InB3N4 (space group C2/m) | rev-vdW-DF2 | mean distance from the In site to its 3 nearest neighbours 2.116 Å
ordered Ba0.5Sr0.5InAs (space group Pm) | DFT-PBEsol | mean distance from the In site to its 3 nearest neighbours 2.805 Å
InBN2 (space group C2/m) | rVV10 | mean distance from the In site to its 3 nearest neighbours 2.118 Å
InB2N3 (space group C2/m) | r²SCAN+rVV10 | mean distance from the In site to its 3 nearest neighbours 2.088 Å